r2SCAN run on Nb4As3 (niobium arsenide) (Cmcm), (010) slab finished: work function = 4.21 eV
r2SCAN run on Sm2Ir2Ge (Immm), (001) surface finished: work function = 2.20 eV
HSE06 run on GdMn3V4O12 (gadolinium manganese vanadium oxide) (Im-3) finished: volume per atom = 10.2 A^3/atom
G0W0@r2SCAN run on MgGa2GeN4 (Pmn21) finished: computed QP gap at the G0W0 level = 4.01 eV
r2SCAN run on Ti4TaIr intermetallic (P4/mmm), (100) slab finished: work function = 3.34 eV
r2SCAN+rVV10 run on Sc2BiTe (P-6m2), (20-21) surface finished: surface energy σ = 1.01 J/m²
r2SCAN+rVV10 run on Sr2BeO3 (strontium beryllium oxide) (Cmce), (010) slab finished: VBM depth below vacuum = 3.17 eV
RPBE run on Hf2Zr3N4 (hafnium zirconium nitride) (P-3m1), (0001) slab finished: non-dissociative CO adsorption energy with the RPBE functional = -2.83 eV